First-principles data

r2SCAN+rVV10 gives wurtzite AlN with Sr on 4.17% of the cation sites and Hf on 4.17% of the cation sites (stress-free, one quasi-random Al44Sr2Hf2N48 cell, single domain) (remark: not checked against measurements) a C11 of 357 GPa, a C12 of 139 GPa, a C13 of 114 GPa, a C33 of 329 GPa and a C44 of 107 GPa. rev-vdW-DF2 predicts that Al in place of one Ni atom 2.1 Å below the Al/Ni-terminated NiAl(110) surface has an Al height above the topmost atoms of the clean surface of -1.91 Å, an off-center displacement of Al of 0.23 Å, a minimum Al–Ni interatomic distance of 2.58 Å, a distance from the Al atom to its nearest Al neighbor of 2.60 Å, a Bader charge on Al of 0.49 e and a maximum host-atom displacement Δr_max of 0.30 Å. r2SCAN+rVV10 gives the reaction Si(nBu)(OH)3 → C4H11O3Si* + H* (by C-H scission; Si(nBu)(OH)3 = butyltrihydroxysilane) on bare copper(111) (A = 0.88 nm² per cell) (remark: not checked against measurements) an adsorbed-product state energy with respect to the isolated reactants (with annealing of the surface) of -0.45 eV. r2SCAN-D4//ωB97X-D3(BJ) gives gaseous Ni(dmamp) (name: (1-dimethylamino-2-methyl-2-propoxo)nickel) (remark: not checked against measurements; a ground state's spin is unsure) an adiabatic electron affinity (EA_a) of 0.49 eV and an anion vertical electron detachment energy (VEDE) of 0.68 eV. RPBE//rev-vdW-DF2 predicts that the reaction 2 Ni(CH2CHCH2)Cp(g) + SiCl4(g) + 4 H2(g) → Ni2Si(s) + 2 CpH(g) + 2 CH3CHCH2(g) + 4 HCl(g) (remark: this method missed its lab check, putting depositions too far uphill) has a ΔE_rxn (electronic) of -0.99 eV, a reaction free energy at 200 °C with each gas at 1 bar of -1.88 eV, a reaction free energy at 300 °C with each gas at 1 bar of -2.13 eV and a reaction free energy at 400 °C with each gas at 1 bar of -2.37 eV. r2SCAN+rVV10 predicts that H2O adsorbed on bare diamond(100), with symmetric dimers (2×1) (coverage 0.99 per nm², intact) (remark: this method missed its lab check; a lower magnetic state wasn't used; at best metastable, as a reacted form is lower in r2SCAN+rVV10) has an adsorption energy (negative if bound) of -0.28 eV. transition-state theory with Eckart tunneling on PBE0-D3(BJ)//ωB97X-D3(BJ) gives the gas-phase protolysis SiH4 + HCl → SiH3Cl + H2 (remark: the same calculation in ωB97M-V missed its lab check on rates) a log10 k_HPL at 100 °C (k in cm³/molecule/s) of -31.5, a log10 k_HPL at 200 °C (k in cm³/molecule/s) of -27.3, a log10 k_HPL at 300 °C (k in cm³/molecule/s) of -24.5 and a log10 k_HPL at 400 °C (k in cm³/molecule/s) of -22.6. r2SCAN meta-GGA predicts that oxygen interstitial (O_i) in amorphous Ga-Zn oxide with Ga:Zn = 2:1 (site with a peroxide configuration at q = 0, one O bonded to two Ga (1.85, 1.97 Å), the other to Zn (2.03 Å) and Ga (2.13 Å), E_F at the CBM, referenced to ½O2) (remark: a learned potential made the glass; not checked against measurements, and a related check on crystals missed; one site in one model) has a formation energy of the defect in the 0 charge state of 0.87 eV and a formation energy of the defect in the -2 charge state of -1.62 eV. rev-vdW-DF2 gives an ordered monolayer of the sulfonic acid C12H26O3S (R-SO3H → RSO3* + ½ H2, R = dodecyl) on bare W(110) (3.54 molecules per nm², 1 per cell) (remark: this kind of calculation missed its lab check) a monolayer height, measured from the uncoated surface's highest atom to the molecules' highest atom with H omitted of 12.7 Å. rev-vdW-DF2 predicts that one N atom filling a single Ti vacancy 4.7 Å beneath the Si-terminated (111) facet of TiSi2 (C54) (unit cell with a < b < c, N leaves the site during geometry optimization) (remark: this method missed its lab check on pure metals; the clean surface is partly reconstructed) has a N-on-Ti defect formation energy E_f (chemical potentials: gas-phase NH3 − 3/2 H2 for N, elemental solid for Ti) of 4.25 eV. ωB97M-V//ωB97X-D3(BJ) predicts that the gas-phase dissociative electron attachment e⁻ + AlMe2Ph → AlMePh⁻ + CH3 (remark: not checked against measurements) has a thermochemical threshold at 0 K of 2.50 eV. LAK ΔSCF on r2SCAN geometries predicts that an O atom (neighbours Ga at 1.85 Å (which has 4 O), Zn at 2.06 Å (4 O), In at 2.08 Å (5 O)) in In-Ga-Zn oxide (amorphous, 3:1:2 metal atomic ratio) (defect-free, melt-quenched sample 6) (remark: not checked against measurements; a learned potential made the glass) has an O 1s BE shift vs. mean O BE of the defect-free film of 0.33 eV. HSE06 hybrid DFT gives an O-vacancy complex with 2 N in place of 2 neighboring O, near the interface between amorphous Al2O3 and the amorphous InGaZnO4 beneath it (at a depth of 6.4 Å in amorphous InGaZnO4 from interface 1) (remark: one site in one model) a net spin polarization N↑ − N↓ in charge state +3 of 1 μB and a highest Hirshfeld atomic spin density, on N, q = +3 of 0.51 μB. r2SCAN-D4//ωB97X-D3(BJ) gives the reaction CFI3(g) + e⁻ → CI3⁺(g) + F⁻(g) + e⁻ (remark: not checked against measurements) a thermochemical threshold at 0 K of 8.26 eV. harmonic transition-state theory on rev-vdW-DF2 predicts that the step RuCl4* + Al* → RuCl3* + AlCl* on RuAl(100) with Al termination (remark: this method missed its lab check on barriers; a bond is so stretched that an adsorbate may be little more than its pieces; the saddle is only one stage's, and another may be higher; DFT didn't follow the whole path) has a base-10 logarithm of the per-site reverse rate constant in s⁻¹ at 300 °C and unit coverages of 6.6. HSE06 hybrid DFT predicts that Ti on Ga's site in ZnInGaO4 (space group R3m) has a nearest-neighbour Ti–O distance, charge state +1 of 1.86 Å and a Ti dopant offset from the lattice site at q = +1 of 0.01 Å. DD-PBE0 predicts that the O-site N dopant in amorphous InGaZnO (In/Ga/Zn = 3/2/1) (in place of an O atom that had two Ga neighbors at 1.85 and 1.88 Å and one In neighbor at 2.20 Å) (remark: a learned potential made the glass; not checked against measurements, and a related check on crystals missed; a single hole may be bound too weakly; one site in one model) has a (1+/0) defect level below the bottom of the conduction band of 1.23 eV, a (0/1-) defect level below the bottom of the conduction band of 0.74 eV, a (1+/0) defect level above the top of the valence band of 2.05 eV and a (0/1-) defect level above the top of the valence band of 2.54 eV. LAK on r2SCAN geometries predicts that a Ga atom (bonded to 5 O; 3.78 Å from the defect) at interstitial H (charge -1; as H on metal; nearest metals Ga at 1.6 Å, Ga at 2.4 Å, Zn at 2.4 Å, Ga at 2.8 Å and Zn at 2.9 Å) in In-Ga-Zn oxide (amorphous, 1:3:2 metal atomic ratio) (remark: such values missed their lab check; a learned potential made the glass; usually not the lowest form at this charge; includes a lasting rearrangement of the glass) has a quadrupole interaction constant C_Q of the ⁷¹Ga nucleus of 25.6 MHz. ωB97M-V//ωB97X-D3(BJ) gives the gas-phase ligand exchange Si(CH3)3(N(CH3)2) + BH3 → SiH(CH3)3 + BH2N(CH3)2 a κ_Eckart (highest TS, 100 °C) of 1, a κ_Eckart (highest TS, 200 °C) of 1, a κ_Eckart (highest TS, 300 °C) of 1 and a κ_Eckart (highest TS, 400 °C) of 1. r2SCAN+rVV10 gives anatase TiO2 with 1 La for Ti and 1 Cl for O in 8 formula units (lowest arrangement found, stress-free, space group Cm, the ideal anatase cell's axes a ≤ b) (remark: not checked against measurements; the anatase cell is partly reconstructed; its symmetry isn't settled) a lattice parameter a of 3.740 Å, a unit cell parameter b of 4.216 Å, a lattice parameter c of 9.897 Å, a formula-unit volume of 38.91 Å³ and a largest departure of a unit-cell angle from 90° of 4.2 deg. transition-state theory on r2SCAN+rVV10 predicts that the reaction H* + H* → H2(g) (recombinative desorption) at the two atoms of the upper terrace's last dimer (Si-H and Ge-H) on 2×1-reconstructed Si(001) with rebonded SB steps and no spectator adsorbates (A = 4.73 nm² per surface cell) (remark: this method missed its lab check on barriers; the steps were kept buckled, though a level form with spins is lower in some methods) has a log10 of k in 1/s for the activated step at a temperature of 400 °C of -2.1, a log10 of k in 1/s for the activated step at a temperature of 600 °C of 1.5, a log10 of k in 1/s for the activated step at a temperature of 800 °C of 3.8 and a log10 of k in 1/s for the activated step at a temperature of 1000 °C of 5.3. r2SCAN+rVV10 gives GeCl4 adsorbed on hydroxylated anatase TiO2(001), with 4.7 terminal OH per nm² (coverage 0.78 per nm², intact) (remark: the real surface's reconstruction is left out) a net Bader charge of the adsorbate of 0.02 e and a vacuum energy level shift on adsorption of -0.11 eV. PBE0-D3(BJ)//ωB97X-D3(BJ) predicts that gaseous Rh(dmae)2⁺ (singlet, cation of: bis(2-dimethylaminoethoxo)rhodium) has a singlet–triplet splitting ΔE_ST (triplet minus singlet, no ZPE) of 0.03 eV. rev-vdW-DF2 with spin-orbit coupling predicts that a parallel bilayer of InSe in AbbA BccB stacking (sites lettered from the bottom, anions in capitals) (remark: not checked against measurements) has a difference in mean electrostatic potential at the atomic sites (upper layer minus lower) of -10.0 mV. r2SCAN meta-GGA predicts that As incorporated on the Si sublattice next to interstitial O in 4H-SiC (space group P6_3mc) (minimum-energy configuration at every charge state) (remark: not checked against measurements) has a trace of the relaxation volume tensor for q = -1, E_F at the VBM of 12.0 Å³, a relaxation volume ΔV_rel of the -1 charge state, Fermi energy at the conduction band edge of 11.6 Å³, a biaxial strain coefficient of the formation energy ((001) plane, tensile strain positive) in charge state -1, Fermi energy at the valence-band maximum of -253 meV/%, a dE_f/dε for uniaxial stress ∥ [100] (ε > 0 in tension, q = -1, E_F = E_VBM, min. over orientations) of -105 meV/% and a max. dE_f/dε over orientations (uniaxial stress ∥ [100], tensile ε > 0, q = -1, E_F = E_VBM) of -93 meV/%. DFT-LDA gives perovskite CaTiO3 with 1 Ga for Ti and 1 Nb for Ti in 8 formula units (lowest arrangement found, stress-free, space group P1, pseudocubic axes a ≤ b ≤ c, single domain at 0 K and fixed strain) (remark: the same calculation in r2SCAN+rVV10 missed its lab check; functionals disagree on how polar it is; the cell is polar, so this may be a frozen ferroelectric's response; r2SCAN+rVV10 overestimates undoped CaTiO3's permittivity) an average static dielectric constant of 183, an ε_a(0) of 182, a static dielectric constant along b of 174 and an ε_c(0) of 192. LAK ΔSCF on r2SCAN geometries gives an O atom (neighbours Ga at 2.02 Å (which has 5 O), In at 2.07 Å (5 O), In at 2.11 Å (5 O), Ga at 2.20 Å (5 O); 2.73 Å from the defect) at an O vacancy (charge 0; the missing O was bonded to 2 In and 2 Ga; nearest metals Ga at 1.5 Å, In at 1.9 Å, In at 2.3 Å, Ga at 2.5 Å and Ga at 3.4 Å) in amorphous In-Ga-O with In:Ga = 1:2 (remark: not checked against measurements; a learned potential made the glass) an O 1s BE shift vs. mean O BE of the defect-free film of -0.49 eV. LAK on r2SCAN geometries gives an O atom (bonded to 3 Ga; 3.74 Å from the defect) at an O vacancy holding one H (charge +1; as H on metal; the missing O was bonded to 1 Ga and 3 Zn; nearest metals Zn at 1.7 Å, Zn at 1.9 Å, Zn at 2.2 Å, Ga at 2.9 Å and Zn at 2.9 Å) in In-Ga-Zn oxide (amorphous, 1:3:6 metal atomic ratio) (remark: such values missed their lab check; a learned potential made the glass) an oxygen-17 quadrupolar coupling C_Q of 5.43 MHz. r2SCAN+rVV10 predicts that a C atom (in C3H5O2; bonded to 2 O and C) of reacted EtCOOH (split into C3H5O2 (on Al) and H (on O)) on bare alpha-Al2O3 (0001) (surface concentration Γ = 0.73 nm⁻²) (remark: other products may be lower) has a smallest bonded C–O distance of 1.24 Å, a maximum bond distance r_max(C–O) of 1.30 Å, an interatomic distance between bonded C atoms of 1.50 Å and a vertical position with respect to the top non-H surface atom prior to adsorption of 2.9 Å. r2SCAN+rVV10 predicts that Nb on Mo's site beside O on S's site in free-standing monolayer 2H-MoS2 has a preferred charge state when the Fermi level lies at the middle of the band gap of -1 e. HSE06-D3(BJ)//r2SCAN+rVV10 predicts that the reaction SiH2(g) → SiH2* (addition to dangling bonds; the Si atom bridges the two sites) at neighbouring atoms of two dimers in one row (bare Si and bare Si) on 2×1-reconstructed clean Si(001) (A = 2.36 nm² per surface cell) (remark: r2SCAN+rVV10 missed its lab check on barriers; a lower path may exist; a state with two lone dangling bonds may have a lower, spin-polarized form; a structure isn't fully relaxed) has a transition state energy with respect to the isolated reactants of -2.50 eV. r2SCAN with semicore states gives an O atom (bonded to 1 In and 3 Zn at 1.92 to 2.09 Å) in amorphous In-Zn-O with In:Zn = 1:5 (defect-free, melt-quenched sample 1) (remark: such values missed their lab check; a learned potential made the glass) an oxygen-17 quadrupolar coupling C_Q of 2.04 MHz.